Calculated properties

When In8P3Sb5 (space group Cm) (Cm order with 29% unlike pairs) is calculated with r2SCAN50, the computed bandgap energy is 2.25 eV.
We ran SevenNet-l3i5 (machine-learned potential) on Zr2CrWN4 (space group C2/m, no. 12) and found that its Voigt–Reuss–Hill shear modulus is 47.70 GPa, its VRH-averaged elastic modulus E is 133.0 GPa, its Hill-averaged Poisson ratio is 0.394, its longitudinal sound velocity vl (polycrystalline) is 5.477 km s⁻¹, its transverse wave speed cT in a polycrystalline solid is 2.291 km s⁻¹ and its Debye temperature from elastic wave velocities is 348.7 K.
When Mo2Co5Rh (space group Amm2, no. 38) (+2% biaxial strain in the (010) plane) is calculated with HSE03, the density of states within about 0.2 eV of the Fermi energy is 0.587 states/eV per atom, the spin polarisation near the Fermi level is 19.65 % and the maximum atom-resolved spin moment is 1.745 μ_B.
We ran HSE on TaMo4S6Se4 (space group P3m1, no. 156) (remark: doubtful: it includes the strain energy of another functional's geometry) and found that its E_f is -0.60 eV/atom.
When trigonal Se (+1.5% uniaxial strain along [11-20]) is calculated with rev-vdW-DF2, the average electron effective mass is 0.11 m_e.
When Mg2AlBiO6 (space group R3) is calculated with GGA-PBEsol, the unit-cell parameter a is 5.175 angstrom, the unit cell dimension c is 13.79 angstrom, the ρ_calc is 5.929 g/cm³ and the average nearest-neighbour interatomic distance is 1.972 angstrom.
When inverse trirutile WV2O6 (+1.5% uniaxial strain along [100]) is calculated with HSE, the magnetic moment per atom is 0.44 Bohr magnetons per atom.
We ran GGA-PBEsol on MnPd8 (space group I4/mmm, no. 139) (spins ferromagnetic) and found that its magnetic moment per atom is 0.57 Bohr magnetons per atom.
We ran HSE on HfTaTi2O8 (space group C2/m, no. 12) (+4.5% biaxial strain in the (001) plane) and found that its maximum atom-resolved spin moment is 0.466 μ_B.
When Co4Pd3Ni3 (space group P3m1, no. 156) (+2% uniaxial strain along [11-20]) is calculated with SevenNet-l3i5 (machine-learned potential), the E_strain is 2.573 meV/atom and the uniaxial stress σ (positive in tension) is 3.104 GPa.
When Mg2NiCd (space group Fm-3m, no. 225) is calculated with SCAN, the computed bandgap energy is 0.00 eV.
We ran MACE-MPA-0 (machine-learned potential) on LaYTa2O8 (space group C2, no. 5) (remark: without LO-TO splitting) and found that its highest-frequency Γ mode without LO–TO splitting is 774 cm-1.